Simulation summary

formula; space group; case; theory; remark; result
amorphous Si3N4 with 4.3 NH2 and 4.3 NH per 100 Å² of surface; -; reaction N-H* + HfCp2Me2 → N-Hf(C5H5)2Me* + CH4 (HfCp2Me2 = bis(cyclopentadienyl)dimethylhafnium), 1.16 nm² supercell, gas pressure 10 Pa; transition-state theory on HSE06-D3(BJ)//r²SCAN+rVV10; "r2SCAN+rVV10 missed its lab check on sticking probabilities; its edge-sharing tetrahedra may be unusually reactive; one patch of a glass that a learned potential made; the slab has a lower form"; "Arrhenius activation energy of the reaction from the adsorbed state (250 °C) 0.85 eV; log10 of the rate constant of the reaction from the adsorbed state in s⁻¹ (250 °C) 2.6; log10 of the reverse rate constant in s⁻¹ (250 °C) -9.3; log10 of the reaction probability per collision (250 °C) -6.7"
monoclinic hafnium oxide; -; Te_O, charge-state-specific ground-state geometry; HSE06; not checked against measurements; "change in formation energy at a hydrostatic volume change of -1.5% (charge +2, Fermi level at the valence band top) 272 meV; change in formation energy at a hydrostatic volume change of +1.5% (charge +2, Fermi level at the valence band top) -314 meV; change in formation energy at -2% biaxial strain in the (001) plane (charge +2, Fermi level at the valence band top) 698 meV; change in formation energy at +2% biaxial strain in the (001) plane (charge +2, Fermi level at the valence band top) -799 meV; change in formation energy at -1% strain under uniaxial stress along [100] (charge +2, Fermi level at the valence band top) 69 meV; change in formation energy at +1% strain under uniaxial stress along [100] (charge +2, Fermi level at the valence band top) -84 meV"
(101) surface of α-cristobalite SiO2 with a single-silanol density of 4.9 nm⁻²; -; "etch step (*O)3Sn(OH) + HF(g) → (*O)3SnF + H2O(g) (HF replacing OH; Sn in place of the reacting Si atom), cell area 1.63 nm²"; rev-vdW-DF2//r²SCAN+rVV10; "not checked against measurements; a lower adsorbed state, with the proton already passed, may exist"; adsorption energy before reaction (negative if bound) -0.61 eV
neutral Na atom interacting with a neutral Cl atom in vacuum; -; lowest-energy electronic solution found, head-on encounter, energy as E_CM; scalar-relativistic ωB97M-V; not checked against measurements; "distance of closest approach (at 1000 eV) 0.383 Å; distance of closest approach (at 3000 eV) 0.2337 Å"
amorphous 5:1:6 indium-gallium-zinc oxide; -; "O atom (bonded to 3 In and 1 Zn; 2.74 Å from the defect) at interstitial H (charge -1; as H on metal; nearest metals In at 1.9 Å, Zn at 1.9 Å, Zn at 2.4 Å, In at 2.5 Å and Ga at 3.2 Å)"; r2SCAN; "not checked against measurements; a learned potential made the glass; usually not the lowest form at this charge; without the cell's charged background, about 0.2 eV higher per unit of positive charge; with the core hole its sign may differ"; "initial-state O 1s binding-energy shift (relative to its element's mean in the defect-free film) 0.34 eV; initial-state O 1s binding-energy shift (relative to the same atom without the defect) -0.07 eV"
amorphous SiCN:H with a hydrogen content of 39 at.% (simulation cell Si36N22C28H54); -; reaction Si-C + CH3OH → Si-OCH3 + H-C of one molecule with one Si-C bond, attack on Si bonded to 2 N and 2 C, cleaving one 1.92 Å bond to C that carries 1 H and 3 Si, at 93°, 102° and 146° to that bond, site chosen for low TS energy; PBE0-D3(BJ) on r²SCAN+rVV10 geometries; "barely checked against measurements; the glass is a bond-switching model; probably about 0.2 eV too low, to judge by coupled cluster on molecules"; "transition-state energy (relative to the free gas and the empty glass) 0.40 eV; activation barrier (from the molecule's lowest state beside the bond) 0.97 eV"
wurtzite AlN doped with 41.7% Sc on the cation sites; -; (0001) film, equibiaxial strain +1%, one SQS realization, cell contents Al28Sc20N48; r²SCAN+rVV10; "this method missed its lab check; functionals disagree widely"; electromechanical coupling kt² 36.9 %
aqueous half-reaction [CeCl(H2O)7]³⁺ + e⁻ ⇌ [CeCl(H2O)7]²⁺; -; -; r²SCAN-D4/SMD//B3LYP-D4 with no outer waters and a literature proton hydration energy; "the same calculation in ωB97M-V/SMD missed its lab check; the method's mean absolute error on like measurements is 0.26 V; Ce's f orbital was held fixed, which can move it by several kJ/mol"; standard reduction potential vs SHE 1.51 V
diamond cubic silicon; -; Zn_Si, charge 0, spin 1, about C3v symmetry, nucleus: Si with 4 Si at 2.35 to 2.36 Å, 6.01 Å from the atom with the most spin, mean of 3 alike; PBEsol on HSE06 geometries; "the ground state is unsure; sensitive to the k-mesh"; net spin on the atom (in its Voronoi cell) 0.020 electrons
gaseous MnH(CO)5⁺; -; doublet, cation of: pentacarbonylhydridomanganese; ωB97X-D3(BJ); -; "Hirshfeld charge on the Mn atom 0.07 e; Hirshfeld charge on the H atom 0.00 e; least positive Hirshfeld charge on one carbonyl ligand 0.15 e; most positive Hirshfeld charge on one carbonyl ligand 0.22 e; Hirshfeld spin population on the Mn atom 0.93; Hirshfeld spin population on the H atom -0.01"
amorphous 3:1:2 indium-gallium-zinc oxide; -; "Ga atom (bonded to 4 O; 3.60 Å from the defect) at interstitial H (charge -1; as H on metal; nearest metals Zn at 1.8 Å, In at 1.9 Å, In at 2.8 Å, Zn at 3.1 Å and Ga at 3.3 Å)"; r2SCAN; "such values missed their lab check; a learned potential made the glass; usually not the lowest form at this charge; the sign means little, as η is near 1"; "quadrupole coupling C_Q of ⁷¹Ga 14.6 MHz; field-gradient asymmetry η 0.94"
clean Co(0001); -; "surface Co atom (bonded to 9 Co, and to S of the adsorbate; 0.1 Å above the adsorbate-free surface's top heavy atom) beside reacted H2S (split into S (on Co) and 2 × H (on Co)), θ = 1.19 nm⁻²"; PBEsol ΔSCF on r²SCAN+rVV10 geometries; "its calibration, in a metal, may not carry over; other products may be lower; about the mean of a spin-split line"; core-level Co 2p3/2 binding energy (from the Fermi level, calibrated to one measured line) 778.30 eV
the gas-phase dissociation SiF(OSiH3) → Si(OSiH3) + F; -; -; B2GP-PLYP-D3(BJ)//ωB97X-D3(BJ); not checked against measurements; bond dissociation energy at 0 K 6.49 eV
h-BN; P63/mmc; O on N's site; DD-RSH-CAM; -; "distance from the O atom to its nearest neighbour, B (charge 0) 1.44 Å; displacement of the O atom from the lattice site (charge 0) 0.16 Å; distance from the O atom to its nearest neighbour, B (charge -1) 1.41 Å; displacement of the O atom from the lattice site (charge -1) 0.33 Å"
clean TiN (100) facet; -; "bis(ethylcyclopentadienyl)ruthenium adsorbed on a full inhibitor layer of 1,3-dimethylimidazol-2-ylidene (bound by IMe → C5H7N2* + ½ H2; 3.4 per nm²), surface cell area 1.78 nm²"; r²SCAN+rVV10; its electronic state is in doubt; "shortest distance from the molecule's H to an inhibitor's H 2.14 Å; height of the precursor's Ru above the undisturbed layer's top heavy atom 2.0 Å; net Bader charge of the adsorbed molecule 0.00 e"
O vacancy close to the GaN(0001)/Al2O3 interface; -; Ga-face (0001) GaN/amorphous Al2O3 interface 1, 0.8 Å on the a-Al2O3 side, bonded to 2 Al + 1 Ga; HSE06; "one site in one model; a lower structure may be missing; this method missed its lab check"; effective correlation energy U (charge +1) -0.46 eV